Calculated properties

amorphous SiO2 surface with an OH density of 4.1 nm⁻², reaction O-H* + WF6 → O-WF5* + HF, cell footprint 1.45 nm², gas pressure set to 10 Pa | transition-state theory on ωB97M-V//r²SCAN+rVV10 (remark: r2SCAN+rVV10 missed its lab check on sticking probabilities; one patch of a glass that a learned potential made; the slab has a lower form) | log10(r_net / s⁻¹) per site at 150 °C, competing reactions neglected -2.3 | log10(r_net / s⁻¹) per site at 250 °C, competing reactions neglected -2.1 | log10(r_net / s⁻¹) per site at 350 °C, competing reactions neglected -1.9 | log10(r_net / s⁻¹) per site at 450 °C, competing reactions neglected -1.8
bare W(110), reaction Mo(MeCp)(CO)2(NO) → Mo(MeCp)(CO)(NO)* + CO* (Mo(MeCp)(CO)2(NO) = dicarbonyl(methylcyclopentadienyl)(nitrosyl)molybdenum), 1.13 nm² cell | optB88-vdW//r²SCAN+rVV10 (remark: not checked against measurements) | reaction energy with the products still adsorbed, referenced to the separated reactants -5.94 eV
monoclinic zirconia in P21/c, tellurium replacing oxygen, 4-fold Zr-coordinated O site, mean distance 2.21 Å, total magnetic moment 1 μB for q = +5 and 0 μB for q = +4, metastable configuration for q = +5 | r2SCAN meta-GGA (remark: it has rearranged away from the named sites; one charge is never the lowest (negative U); an unsure charge correction; this method missed its lab check) | (5+/4+) CTL above the VBM 0.25 eV | (5+/4+) CTL below the CBM 3.91 eV
gaseous CF4⁺, doublet, in loosely held pieces, cation of: carbon tetrafluoride | ωB97X-D3(BJ) | shortest C–F distance 1.236 Å
Al2O3-covered Si(001), O atom (bonded to 1 Si at 1.61 Å and 1 Al at 1.69 Å with an angle of 145°; 0.5 Å into the amorphous Al2O3 from the interface) in a stack | HSE06 hybrid DFT (remark: one small model of the interface) | ground-state O partial charge from intrinsic atomic orbitals -0.93 e
(42-63) twin boundary of WC-structured TaN | RPBE (remark: not checked against measurements; a lower structure may exist) | GB energy 2.737 J m⁻²
intermetallic YMgZn in P-62m, r²SCAN geometry | r²SCAN + Boltzmann transport with a constant mean free path (remark: not checked against measurements) | transverse Lorentz-force magnetoresistance Δρ/ρ (mean over three axes, B × MFP = 100 T nm) 2.8 % | transverse Lorentz-force magnetoresistance Δρ/ρ (mean over three axes, B × MFP = 1000 T nm) 60 % | ordinary (orbital) longitudinal magnetoresistance averaged over three axes at a field–mean-free-path product of 100 T nm 1.4 % | ordinary (orbital) longitudinal magnetoresistance averaged over three axes at a field–mean-free-path product of 1000 T nm 27 %
amorphous indium-zinc oxide (1:3 In:Zn), O atom (bonded to 4 Zn; 3.85 Å from the defect) at interstitial H (charge +1; as a hydroxyl; nearest metals Zn at 2.3 Å, In at 2.7 Å, Zn at 2.7 Å, Zn at 2.8 Å and In at 2.8 Å) | r2SCAN meta-GGA (remark: not checked against measurements; a learned potential made the glass; without the cell's charged background, about 0.2 eV higher per unit of positive charge; with the core hole its sign may differ) | initial-state O 1s binding energy relative to the average for oxygen in the defect-free film 0.14 eV | change in the atom's initial-state O 1s binding energy on introducing the defect 0.12 eV
clean (0001) surface of ruthenium, surface Ru atom (bonded to 9 Ru, and to Cl of the adsorbate; level with the adsorbate-free surface's top heavy atom; one of 6 alike) beside reacted Cl2 (split into 2 × Cl (on Ru)), adsorbed at a surface density of 0.99 × 10¹⁴ per cm² | r²SCAN ΔSCF on r²SCAN+rVV10 geometries (remark: other products may be lower) | Ru 3d5/2 core-level binding energy relative to EF (calibrated against one experimental peak) 279.69 eV | Ru 3d5/2 CLS relative to the substrate component -0.30 eV | ΔBE_initial(Ru 3d5/2) vs. substrate peak -0.24 eV | Ru 3d5/2 final-state shift vs. the substrate line -0.06 eV
the gas-phase ion-pair formation e⁻ + Mg(vinyl)Cl → Mg(vinyl)⁺ + Cl⁻ + e⁻ | PBE0-D3(BJ)//ωB97X-D3(BJ) (remark: not checked against measurements) | thermodynamic threshold energy at 0 K 8.00 eV
cubic Cl3CsHg in Pm-3m, r²SCAN geometry | r²SCAN + spin-orbit coupling (remark: without dispersion, so weakly bound layers or chains may lie too far apart; its Fermi surface is small, so slight doping could change this greatly; it has a gap, or nearly one, in some functional, so may be no metal) | mean Fermi velocity vF 3.85 ×10⁵ m/s
diamond cubic silicon in Fd-3m, titanium on a lattice site, charge -1, spin 1/2, about D2d symmetry, nucleus: Si with 4 Si at 2.33 to 2.36 Å, 3.89 Å from the atom with the most spin, mean of 8 alike | DD-PBE0 on HSE06 geometries (remark: sensitive to the k-mesh) | Voronoi atomic spin population ρ 0.007 electrons
reaction between neutral C2H3N3 and the [Cu(H2O)4]⁺ cation in water that yields [Cu(C2H3N3)(H2O)2]⁺ and releases 2 H2O, ligand, in any protonation state: 1,2,4-triazole | DLPNO-CCSD(T)/CBS//B3LYP-D4 plus ωB97M-V/SMD solvation with no outer waters (remark: the same calculation in ωB97M-V/SMD missed its lab check; the method's mean absolute error on like measurements is 9.5 log units) | log10 of the complex formation constant at 25 °C 7.9
cubic boron arsenide in F-43m, phosphorus replacing boron, defect charge +2, concentration 1e20 cm⁻³, carrier-phonon scattering not included | r²SCAN + T-matrix and Boltzmann transport (remark: this method missed its lab check on dopants that give free carriers) | lattice thermal conductivity κL at 300 K for a boundary mean free path of 20 nm 21.2 W/m·K | lattice thermal conductivity κL at 300 K for a boundary mean free path of 100 nm 68.7 W/m·K | lattice thermal conductivity κL at 300 K for a boundary mean free path of 1000 nm 179 W/m·K
one gold atom on free-standing monolayer 1H-MoS2 with a vacancy of one molybdenum and three of its sulfur neighbours (cut from the upper face) | rev-vdW-DF2 on r²SCAN+rVV10 geometries (remark: not checked against measurements; a trap on the path costs more to leave; from below, a trap on the path costs more to leave; leaving the opening costs more) | Ea for penetration of the sheet from above, from the landing site 0.34 eV | crossing barrier from the lower face to the upper face, with the landed adatom as initial state 0.24 eV
NH2/NH-terminated amorphous Si3N4 (4.3 NH2/nm², 4.3 NH/nm²), reaction N-H* + SiH(NMe2)3 → N-SiH(NMe2)2* + HNMe2 (SiH(NMe2)3 = tris(dimethylamino)silane), cell footprint 1.16 nm², gas pressure set to 10 Pa | transition-state theory on ωB97M-V//r²SCAN+rVV10 (remark: r2SCAN+rVV10 missed its lab check on sticking probabilities; its edge-sharing tetrahedra may be unusually reactive; one patch of a glass that a learned potential made; the adsorbed and transition states count from slightly different forms of the surface; the slab has a lower form) | log10(r_net / s⁻¹) per site at 150 °C, competing reactions neglected -8.6 | log10(r_net / s⁻¹) per site at 250 °C, competing reactions neglected -7.4 | log10(r_net / s⁻¹) per site at 350 °C, competing reactions neglected -6.6 | log10(r_net / s⁻¹) per site at 450 °C, competing reactions neglected -6.1